| Compound | Theory | Remark | Reaction energy with each species adsorbed separately [eV] |
|---|---|---|---|
| dissociation of adsorbed SiF2CH3 into adsorbed CH3 and SiF2 on Si-terminated hexagonal MoSi2(10-11) | optB88-vdW//rev-vdW-DF2 | not checked against measurements | -0.32 |